Cd2InSbO6 [R3] by PET-OMat-S (machine-learned potential) => Hill-averaged shear modulus G_H 61.02 GPa, Young's modulus (Voigt–Reuss–Hill average) 159.6 GPa, elastic stiffness constant C11 254.8 GPa, elastic stiffness constant C12 125.1 GPa, elastic stiffness constant C13 86.16 GPa, elastic stiffness constant C33 175.2 GPa
VF2Cl2 [P2/c], at 4.5 GPa by r²SCAN => magnetic moment per atom 0.20 μB per atom